PBE0-D3(BJ)/SMD//B3LYP-D4 run on Si–C bond cleavage in the SiC or SiCO cluster model Si(OH)3-CH2Si(OH)3 by HF in aqueous solution, 3 further explicit waters, etchant at 1 mol/L, associative path (remark: this method missed its lab check; the change with temperature is unreliable) finished: log10 of the Eyring rate per bond in s⁻¹ (80 °C, 1 mol/L of etchant) = -9.8
RPBE run on single Mo adatom at a close-packed step on vicinal Pt(100) (remark: the same calculation in r2SCAN+rVV10 missed its lab check on metal adatoms; the adatom is metastable, as it's lower once it enters or rearranges the surface; functionals disagree on its spin) finished: adsorption energy at the step's foot, from the free atom (negative if bound) = -5.471 eV